crystal, space group, system, functional, remark, result
soluble anhydrite (CaSO4), #181, "yttrium atom occupying a calcium lattice site, 1 in 6", DFT (r2SCAN), -, substitution energy E_sub 2.18 eV
In2V3HfC2(11-20) surface, #156, 6.1 Å film, r2SCAN+rVV10, -, DOS within ~0.2 eV of EF 0.619 states/eV per atom
MgSrCl4, #65, -, hybrid DFT (HSE06), -, atomic volume 27.5 Å³/atom
ZnRu2W(110) surface, #123, 4.3 Å film, DFT-PBEsol, -, surface energy γ 2.53 J m-2
SnFe2SrBa2O9, #164, -, rMS-RPBEl, -, calculated energy band gap 0.00 eV
Pt5CrP, #123, "antimony atom occupying a chromium lattice site, 1 in 4", DFT (r2SCAN), -, substitution energy E_sub 0.80 eV
Sb2ScAlO6, #160, -, SevenNet-l3i5+D3(BJ) (machine-learned potential), -, arithmetic mean of the Voigt and Reuss shear moduli 39.30 GPa; polycrystalline Young's modulus (Hill) 103.4 GPa; elastic stiffness constant C11 198.0 GPa; elastic stiffness constant C12 98.39 GPa; elastic stiffness constant C13 34.00 GPa; elastic stiffness constant C33 144.7 GPa
Pd2Te3, R-3m, "(10-11) surface, 14.3 Å film", BEEF-vdW, -, electron work function 4.98 eV
AlNiS2, #122, "platinum atom occupying a nickel lattice site, 25% Pt", hybrid DFT (HSE06), -, DOS within ~0.4 eV of EF 0.038 states/eV per atom; spin polarisation near the Fermi level -46.78 %; cell spin magnetic moment 4 μ_B; max. atomic spin moment ms 1.486 μ_B
TlRb2Br3, #71, -, hybrid DFT (HSE06), -, atomic volume 41.0 Å³/atom
Ni2AgCuIn8, P422, -, MACE-MPA-0 (machine-learned potential), -, elastic stiffness constant C44 12.99 GPa; Poisson's ratio (Hill) 0.363; polycrystalline longitudinal elastic wave velocity vl 3.256 km/s; transverse elastic wave velocity in the polycrystal 1.510 km/s; Debye temperature ΘD from the average sound velocity 185.9 K
VBaF6(11-20) surface, #166, 7.4 Å film, PBEsol+DMFT, -, largest paramagnetic-state d-shell local moment at long times 1.006 μ_B; maximum equal-time d-shell moment 1.408 μ_B; quasiparticle mass renormalisation 3.453
TiZnGa, P-6m2, "neutral Ga-on-Zn antisite, 36-atom cell, from the pure elements", hybrid DFT (HSE06), doubtful: it includes the strain energy of another functional's geometry, energy of formation -0.17 eV
VCoO4(100) surface, #63, 8.1 Å film, hybrid DFT (HSE06), doubtful, max. atomic spin moment ms 0.761 μ_B
IrZrP(100) surface, #62, 13.0 Å film, PET-OMat-S (machine-learned potential), -, surface energy γ 2.24 J m-2
Pt2Ti2S3Se5, #6, -, rVV10, -, formation energy -0.77 eV per atom